Simulation summary

Calculations on the band of the antisymmetric Si-N stretch of NH bonded to two Si (one mode per cell) on amorphous Si$_{3}$N$_{4}$ surface terminated with 4.3 NH$_{2}$ and 4.3 NH groups per nm² (supercell cross-section 1.2 nm²) with DFT-PBEsol (remark: such values missed their lab check in r2SCAN+rVV10; one small patch, and a learned potential made the glass) yield a wave number (harmonic) of 937 1/cm.
Calculations on interstitial H in wurtzite aluminium nitride (charge 0, spin 1/2, about C3v symmetry, nucleus: Al with 4 N at 1.88 to 1.90 Å, 3.69 Å from the atom with the most spin, mean of 3 alike) with hybrid DFT (HSE06) (remark: this charge is never the stable one; the isotropic part lacks core polarization) yield an isotropic ²⁷Al HFCC of 5.41 MHz and an axial part b of the aluminum-27 hyperfine interaction (A∥ = A$_{iso}$ + 2b) of 0.59 MHz.
With DD-PBE0, we obtain for interstitial H in a non-crystalline In-Ga-Zn mixed oxide (In:Ga:Zn = 5:1:6 by moles of metal) (162-atom cell, configuration 3) (remark: a learned potential made the glass; not checked against measurements) an E$_{c}$ − E(+1/-1) between the ground-state sites of the two charge states (q = -1: hydride only) of -0.76 eV and an energy of the conduction band minimum relative to the (+1/-1) transition level, between each charge state's most favourable site of -0.41 eV.
With DFT (r2SCAN), we obtain for an O vacancy (charge +1; the missing O was bonded to 2 Ga and 2 Zn; nearest metals Ga at 1.7 Å, Ga at 1.9 Å, Zn at 2.5 Å, Zn at 3.3 Å and Zn at 3.7 Å) in amorphous InGaZnO4 of low density (5.24 g/cm³) (remark: not checked against measurements; a learned potential made the glass; this form is never the stable one in HSE06) a standard deviation of the full EPR spectrum due to In, Ga and H hyperfine splittings of 51.2 mT, an RMS field spread σ$_{B}$ of the whole In, Ga and H EPR hyperfine pattern about its center of gravity (largest single-nucleus contribution excluded) of 31.0 mT and a spin delocalization (participation ratio, fraction of the ~170-atom cell) of 0.049.